Ca2FeTeCl4 in P-3m1 by r²SCAN+U+rVV10 => cell volume per atom 27.6 A^3/atom
Mg₂Hg₂SF₆ in Fd-3m by r²SCAN => cell volume per atom 13.9 A^3/atom